We ran DFT (r2SCAN) on an O atom (bonded to 2 In and 1 Ga; to 3 In and 1 Ga without the defect; 3.07 Å from the defect) at an O vacancy with one H 3.7 Å away (charge -1; as H on metal; the missing O was bonded to 2 In and 1 Ga; the metals nearest to the vacant site are In at 2.0 Å, In at 2.0 Å, In at 3.4 Å, In at 3.4 Å and In at 3.5 Å) in non-crystalline In-Ga oxide of metal composition In:Ga = 3:1 (remark: not checked against measurements; a learned potential made the glass; metals trap two of the electrons, and in HSE06 such forms are almost never as stable as charge +1; without the cell's charged background, about 0.2 eV higher per unit of positive charge; with the core hole its sign may differ) and found that its initial-state O 1s core-level binding energy shift relative to the O average in the defect-free film is -0.15 eV and its change in the atom's initial-state O 1s binding energy on introducing the defect is -0.43 eV.
When the reaction Ni(CH2CHCH2)(Cp)* → Ni(cyclo[CCHCHCHCH])(CH2CHCH2)* + H* on Ni/Si-terminated NiSi(111) precovered with 1.7 CH2CHCH2 per nm² (1.16 nm² cell) is calculated with rev-vdW-DF2 (remark: this method missed its lab check on clean surfaces' barriers; the barrier may be far too high, as the path may not begin at the reactant's lowest pose; it binds differently on the clean surface), the E_TS(covered) − E_TS(clean), both relative to the gas phase is -0.06 eV.
We ran DFT (r2SCAN) on a C dangling bond (backed by three Si) with added CH3 near the interface of SiO2 on the polar faces of 4H-SiC (0.9 Å into the 4H-SiC from interface 2, the C face, (000-1), of 4H-SiC against SiO2) (remark: one site in one model; the site was built around H, so may be tight; a lower structure may be missing; its depth differs with its charge; not checked against measurements) and found that its BE relative to a free CH3 radical (positive = bound), charge state 0 initial and final is 2.27 eV, its binding energy (positive if bound) relative to a free CH3 radical (Fermi level at the VBM of 4H-SiC) is 2.27 eV, its binding energy (positive if bound) relative to a free CH3 radical (Fermi level at mid-gap of 4H-SiC) is 2.27 eV and its binding energy (positive if bound) relative to a free CH3 radical (Fermi level at the CBM of 4H-SiC) is 1.11 eV.
When a S_O center in ordered Hf0.5Zr0.5O2 (Pc) (on the O site with 2 Hf + 2 Zr neighbours at a mean 2.19 Å, net spin 0 μB at charge +4 and 1 μB at charge +3, in a metastable form at charge +3) is calculated with DD-r2SCAN (remark: it has rearranged away from the named sites; one charge is never the lowest (negative U); the carrier changes its orbital on the way; one vibration describes it poorly; an unsure charge correction; the host also self-traps holes; such barriers missed their lab check, and real ones can be far lower), the classical hole capture barrier at charge +3 from the configuration coordinate diagram is 0.02 eV and the ΔE_b for h⁺ capture (Marcus), initial charge state +3 is 0.04 eV.
When the gas-phase protolysis Sn(NH2)3Cl + NH3 → Sn(NH2)4 + HCl is calculated with collision-limit rate theory on PW6B95-D3(BJ)//ωB97X-D3(BJ) (remark: the same calculation in ωB97M-V missed its lab check on rates; no saddle was found, and the real rate may be far lower), the upper bound on log10(k_∞/cm³ molecule⁻¹ s⁻¹) at 100 °C is -23.9, the upper bound on log10(k_∞/cm³ molecule⁻¹ s⁻¹) at 200 °C is -20.8, the upper bound on log10(k_∞/cm³ molecule⁻¹ s⁻¹) at 300 °C is -18.8 and the upper bound on log10(k_∞/cm³ molecule⁻¹ s⁻¹) at 400 °C is -17.4.
When the etch step (*Ge)GeBr3 → *GeBr + GeBr2(g) (GeBr2 leaving) on Ge(111), with one H on each top Ge atom (1.25 nm² cell) is calculated with RPBE//r2SCAN+rVV10 (remark: r2SCAN+rVV10 missed its lab check on barriers), the energy barrier is 0.82 eV and the overall energy barrier (largest increase from any state to a subsequent one, including desorption) is 0.82 eV.
When the aqueous AlCl2(H2O)-NHAl(OH)2(H2O) + HCl reaction (Al–N cleavage, AlN cluster model) (3 further explicit waters, etchant at 1 mol/L, its parts already together, a path on which the metal first binds the new group) is calculated with LC-ωPBE-D3(BJ)/SMD//B3LYP-D4 (remark: this method missed its lab check; a structure keeps a stray imaginary mode; the metal has fewer neighbors than in many solids, so may react far more easily than its film; the metal may hold too few waters; ωB97M-V's barriers on metals are below measured ones; forms with a further bridge, which can be much lower, were left out), the maximum Gibbs energy rise from the reactants or any minimum to a later transition state at 25 °C is 82.8 kJ/mol and the per-bond log10 TST rate (rate in s⁻¹) for 1 M preassociated etchant at T = 25 °C is -1.7.
When the scission of the Si-N bond of Si(NH2)(OH)2-NH2 (a Si3N4 model cluster) by H2PO4⁻ in aqueous solution (3 further explicit waters, etchant at 1 mol/L, associative path) is calculated with ωB97M-V/C-PCM//B3LYP-D4 (remark: this method missed its lab check), the Gibbs free energy of the reactant complex relative to the separated reactants at 25 °C is 10.0 kJ/mol, the ΔG of TS1 for Si-O bond formation at 25 °C with respect to the separate reactants is 39.2 kJ/mol, the free energy of intermediate 1 (adduct) at 25 °C with respect to the separated reactants is 31.8 kJ/mol, the ΔG of TS2 vs. separated reactants (H transfer, 25 °C) is 38.9 kJ/mol, the relative Gibbs energy of the adduct INT2 (25 °C, separated reactants as zero) is -22.2 kJ/mol and the TS3 free energy vs. free reactants (Si-N bond rupture, 25 °C) is -19.4 kJ/mol.
When an ordered monolayer of the alcohol C8H18O (R-OH → RO* + H*, R = octyl, H* on a surface anion) on bare β-Ga2O3(010) (2.91 molecules per nm², 2 per cell) is calculated with BEEF-vdW on rev-vdW-DF2 geometries (remark: not checked against measurements; the uncoated surface has a lower, rebuilt form; includes a rearrangement of the surface), the reaction energy per molecule relative to the uncoated surface and gas-phase molecules (negative = favorable) is -2.18 eV.
When one N2 molecule in amorphous Zr2Al2O7 (at one cell's bottleneck, in a ring of 1 Al, 3 Zr and 4 O atoms, centred 1.84 Å from the nearest atom of the undisturbed glass, closest contact N to O 2.18 Å) is calculated with rev-vdW-DF2 on r2SCAN+rVV10 geometries (remark: not checked against measurements; a learned potential made the glass; bonds of the glass change; for the intact gas, which may also react with the glass; the gas is partly an ion, which semilocal DFT favours; the barrier is only a lower bound for its path; a lower path may be missing), the activation energy of permeability (peak of the lowest-barrier path across the glass, gas-phase reference) is 4.83 eV and the overall diffusion barrier along the optimal minimum-energy path (MEP) through the glass, referenced to the lowest-energy site is 3.69 eV.
We ran HSE06 (partly with r2SCAN force constants) + T-matrix and Boltzmann transport on a Ga_Sn center in rutile SnO2 (P42/mnm) (charge +1, no free-carrier scattering, averaged over directions) (remark: the same calculation in r2SCAN missed its lab check on dopants that give free carriers; the defect's scattering is probably a little low) and found that its κ_ph (T = 300 K, n_def = 1 × 10¹⁷ cm⁻³) is 47.7 W/m-K, its 300 K lattice thermal conductivity at a defect density of 1E18 cm-3 is 47.4 W/m-K, its κ_L at room temperature with 1 × 10¹⁹ defects/cm³ is 44.8 W/m-K, its phononic thermal conductivity at room temperature with 1 × 10²⁰ defects per cubic centimeter is 31.9 W/m-K and its κ_lat(300 K) at a defect concentration of 1×10²¹ cm⁻³ is 13.7 W/m-K.
When MoF4 on Si-terminated Mo3Si(110) with 17.7 preadsorbed Si atoms per nm² (1.35 nm² cell) is calculated with rev-vdW-DF2 (remark: the surface itself rearranges; the search may have missed a lower arrangement of the layer), the q_Bader(ads) is -0.98 e, the ΔWF on adsorption is 0.38 eV and the harmonic ν_max of the adsorbate is 612 cm⁻¹.